[RPBE//rev-vdW-DF2] CH3CH* fragmentation step giving CH3* + CH* on an Ru(10-15) slab (remark: not checked against measurements): ΔEr (each adsorbed species calculated separately) = -0.45 eV
[DD-RSH-CAM] cristobalite-like GeSe2 [I-42d], Ti on Ge's site (remark: this method missed its lab check on levels): emission FWHM at 300 K for hole capture in charge state -1 = 0.32 eV
[r2SCAN+rVV10] t-phase ZrO2 (space group P42/nmc) with 6.25 cation% Ge, coherent with the (111) plane of the polar phase at -3% biaxial strain, in its own most stable orientation, one SQS supercell (Zr30Ge2O64) (remark: the tetragonal cell is distorted, and is tetragonal only on average): average Bader charge of Ge = 2.51 e, average Bader charge of Zr = 2.69 e, average Bader charge of O = -1.34 e
[LC-ωPBE-D3(BJ)/SMD//B3LYP-D4] the aqueous cleavage of the Sn-O bond of Sn(OH)3-OSn(OH)3 (a cluster model of SnO2) by acid hydrolysis with H3O⁺, 6 further explicit waters, etchant at 1 mol/L, hydrolysis (remark: this method missed its lab check; the metal has fewer neighbors than in many solids, so may react far more easily than its film; the metal may hold too few waters; ωB97M-V's barriers on metals are below measured ones; forms with a further bridge, which can be much lower, were left out): ΔG‡(25 °C, largest rise from reactants or any earlier minimum) = 43.0 kJ mol⁻¹, base-10 logarithm of the per-bond Eyring rate in s⁻¹ at 25 °C and an etchant concentration of 1 mol L⁻¹ = 5.3
[GGA-PBEsol] wurtzite AlN with 4.17% Li and 8.33% Hf on the cation sublattice, zero stress, one Al42Hf4Li2N48 special quasirandom structure (SQS), single-domain (remark: the same calculation in r2SCAN+rVV10 missed its lab check): piezoelectric coefficient d33 = 9.8 pm/V, piezoelectric coefficient d31 = -3.9 pm/V, piezoelectric coefficient d15 = -3.3 pm/V, thin-film piezoelectric coefficient d33,f along c, substrate-clamped = 6.72 pm/V
[r²SCAN] amorphous In-Ga-Zn-O (In:Ga:Zn = 10:1:1), In atom (bonded to 5 O; 3.81 Å from the defect) at an O vacancy holding one H (charge +1; as H on metal; the missing O was bonded to 3 In; nearest metals In at 2.1 Å, In at 2.2 Å, In at 2.3 Å, In at 3.5 Å and In at 3.8 Å) (remark: not checked against measurements; a learned potential made the glass; without the cell's charged background, about 0.2 eV higher per unit of positive charge; with the core hole its sign may differ): ΔEB(In 1s, initial state) with respect to the pristine-film In average = -0.08 eV, In 1s binding energy shift without final-state effects, relative to the same atom in the absence of the defect = 0.04 eV
[rev-vdW-DF2//r2SCAN+rVV10] CoCp2 adsorbed on bare α-quartz SiO2(0001), closed by siloxane bridges, coverage 0.70 per nm², intact (remark: not checked against measurements): adsorption energy, negative when adsorption is favourable = -0.38 eV
[r2SCAN-D4//ωB97X-D3(BJ)] post-reaction complex of the gas-phase protolysis Rh(CH2CHCH2)(CO)2 + HCl → RhCl(CO)2 + CH3CHCH2, total electron spin 0 (remark: not checked against measurements): enthalpy relative to the separated reactants at 298 K = -92.0 kJ mol⁻¹
[PBE0-D3(BJ)//ωB97X-D3(BJ)] gas-phase dissociative ionization e⁻ + RuCpCl(CO) → RuCpCl + CO⁺ + 2 e⁻ (remark: not checked against measurements): thermochemical threshold at 0 K = 15.63 eV
[DD-r2SCAN] hafnon (hafnium(IV) silicate), P_{Si}-V_{Si} complex, most stable geometry for each charge state (remark: not checked against measurements): defect relaxation volume for q = 0 = 1.2 Å3
[HSE06-D3//r2SCAN+rVV10] ZrCp(NMe2)3 adsorbed on amorphous Al2O3 with 7.2 OH per nm², coverage 0.45 per nm², intact (remark: not checked against measurements; one small patch, and a learned potential made the glass; the surface is metastable, as it has a lower form; at best metastable, as a reacted form is lower in r2SCAN+rVV10; a bond of the surface opens): adsorption energy, negative when adsorption is favourable = -1.61 eV
[r²SCAN] S at the Σ9 (111)/(-1-15)[1-10] asymmetric tilt grain boundary in fcc Cu, one solute atom per 1.00 nm² (remark: this method missed its lab check): segregation energy at the most stable site, relative to a substitutional site in bulk Cu (negative = favorable segregation) = -0.65 eV
[rev-vdW-DF2] decomposition of chemisorbed or physisorbed SiClI3 to surface-bound SiClI2 and I on Co/Si-terminated CoSi(100) (remark: this method missed its lab check; an adsorbate has partly split): activation energy from the adsorbed reactant = 0.03 eV
[B3LYP-D4/C-PCM with no outer waters] aqueous [Zn(C2H3O2)2(H2O)4], octahedral, singlet, ligand bound by 2 carboxyl O; ligand, in any protonation state: acetate: Zn-O(carboxy) bond length = 2.061 Å, shortest zinc–water bond length = 2.149 Å, longest Zn–O(H2O) bond = 2.195 Å
[rev-vdW-DF2] P absorbed interstitially just beneath the NiSi(111) surface with Ni/Si termination, axes b < a < c, 1.3 P atoms/nm², most stable site up to 2.15 Å deep (remark: metastable, as a structure with a displaced host atom lies over 1 eV lower): ν_min(P) (lowest of 3 modes, fixed host) = 242 cm-1, middle of three vibrational eigenfrequencies with only the P atom free to move = 310 cm-1, frequency ν of the stiffest of the three localized P modes with the host held fixed = 357 cm-1
[PBEsol ΔSCF on r2SCAN+rVV10 geometries] TiN(111) covered by 2/3 ML O + 1/3 ML OH, both on the N sites that continue the bulk lattice, surface Ti atom (bonded to 3 O, and to O of the adsorbate; 0.6 Å above the adsorbate-free surface's top heavy atom) beside intact adsorbed OH, surface coverage 1.08 nm⁻² (remark: its lab check passed, but had no case like this; an idealized termination; its calibration, in a metal, may not carry over; at best metastable, as a reacted form is lower; a bond of the surface opens): Ti 2p3/2 core-electron binding energy (CEBE) from EF on a scale anchored to one measured line = 455.89 eV